Calculated properties

r²SCAN gives CuNbO3 (R-3) (remark: doubtful) a formation energy of -2.12 eV/atom.
HISS gives ZrCo<sub>3</sub>Si<sub>2</sub> (P6/mmm, no. 191) a density of states within about 0.4 eV of the Fermi level of 0.274 states/eV per atom.